Simulation summary

Compound & Case & Method & Remark & q for all E_F within the Si band gap [e] \\
\hline
regular Si-Si bond near the interface of SiO2 on Si(001) under 1.5% biaxial compression & 1.6 Å into the Si from interface 1, at a site bonded to 1 O + 3 Si & HSE06 & one site in one model; shallow levels aren't counted & 0.00 \\